HSE06 on r²SCAN+rVV10 geometries predicts that tetragonal (P42/nmc) Hf0.25Zr0.75O2 with Ti on 6.25% of the cation sites (stress-free, one quasi-random Zr23Hf7Ti2O64 cell) (remark: not checked against measurements) has a calculated band-gap energy (counting any defect levels) of 5.12 eV. HSE06 on r²SCAN+rVV10 geometries gives wurtzite AlN with Mg on 16.7% of the cation sites and Hf on 16.7% of the cation sites ((0001) film at -1% biaxial strain, one quasi-random Al32Mg8Hf8N48 cell, lowest unconstrained path found for polarization reversal in 48 formula units) a calculated band-gap energy (at the transition state) of 3.41 eV. PBEsol predicts that cation-deficient wurtzite Zn₀.₆₇Mg₀.₃₃O with 2.08% of cation sites vacant to compensate Si on 2.08% of cation sites (cell and ions relaxed to zero stress, single Zn₃₀Mg₁₆SiO₄₈ SQS cell) (remark: the same calculation in HSE06 missed its lab check) has a calculated band-gap energy (counting any defect levels) of 1.00 eV. HSE06 gives polar orthorhombic (Pca21) Hf₀.₇₅Zr₀.₂₅O₂ with Ti on 3.12% of the cation sites (cell and ions relaxed to zero stress, single Hf₂₃Zr₈TiO₆₄ SQS cell) (remark: not checked against measurements) a calculated band-gap energy (counting any defect levels) of 4.77 eV. HSE06 on r²SCAN+rVV10 geometries predicts that rutile-phase TiO₂ containing 1 In and 1 P in place of Ti atoms per 16 formula units (lowest in energy of the arrangements tried, relaxed to σij = 0, Cm space group) (remark: not checked against measurements) has a calculated band-gap energy of 3.37 eV. rev-vdW-DF2 predicts that a bilayer of boron phosphide on WSSe (S-W-Se from the bottom) in AbA Bc stacking (stacking listed bottom to top, anions in uppercase, layers strained to a common in-plane lattice constant) (remark: not checked against measurements) has a calculated band-gap energy of 0.82 eV. r²SCAN+rVV10 predicts that (La, Al) co-doped Ruddlesden-Popper Sr₅Ti₄O₁₃ (2 La on Sr sites and 2 Al on Ti sites per 2 formula units) (most stable ordering identified (P1̄), optimized at zero stress) (remark: not checked against measurements; its symmetry isn't settled) has a calculated band-gap energy of 2.32 eV. r²SCAN+rVV10 gives monoclinic (P21/c) ZrO2 with uncompensated vacancies on 3.12% of the O sites (clamped to the polar phase's (001) plane at -2% biaxial strain, in its own lowest orientation, Zr32O62 cell) (remark: not checked against measurements) a calculated band-gap energy (counting any defect levels) of 0.95 eV. r²SCAN+rVV10 gives wurtzite ZnS doped with 8.33% Ca on the cation sites (cell and ions relaxed to zero stress, single Zn₄₄Ca₄S₄₈ SQS cell) (remark: the same calculation in HSE06 missed its lab check) a calculated band-gap energy (counting any defect levels) of 2.77 eV. r²SCAN+rVV10 gives P-InS/ZrSe₂ with GaSe-type InS above ZrSe₂, AbC BccB stacking (stacking listed bottom to top, anions in uppercase, layers strained to a common in-plane lattice constant) (remark: not checked against measurements) a calculated band-gap energy of 0.93 eV. LDA predicts that polar orthorhombic (Pca21) Hf0.5Zr0.5O2 (clamped to the polar phase's (101) plane at -3% biaxial strain, in its own lowest orientation, one quasi-random Hf16Zr16O64 cell) (remark: not checked against measurements) has a calculated band-gap energy of 4.08 eV. HSE06 on r²SCAN+rVV10 geometries gives perovskite BaTiO3 with 1 Y for Ti and 1 interstitial H in 8 formula units (lowest arrangement found, stress-free, space group P1) (remark: not checked against measurements) a calculated band-gap energy of 4.02 eV.